Ru2Al3 (I4/mmm, No. 139), V_Al–S complex, minimum-energy site among the crystallographically distinct Al positions by r2SCAN (remark: not checked against measurements) => base-10 logarithm of the number of vacancies per host atom needed to bind half of the sulfur atoms at 100 °C -64.3, base-10 logarithm of the number of vacancies per host atom needed to bind half of the sulfur atoms at 400 °C -36.0, base-10 logarithm of the number of vacancies per host atom needed to bind half of the sulfur atoms at 800 °C -22.8
ZrSi2 (Cmcm, No. 63), V_Zr–S complex by RPBE on rescaled r2SCAN geometries (remark: not checked against measurements) => base-10 logarithm of the number of vacancies per host atom needed to bind half of the sulfur atoms at 100 °C -31.0, base-10 logarithm of the number of vacancies per host atom needed to bind half of the sulfur atoms at 400 °C -17.5, base-10 logarithm of the number of vacancies per host atom needed to bind half of the sulfur atoms at 800 °C -11.1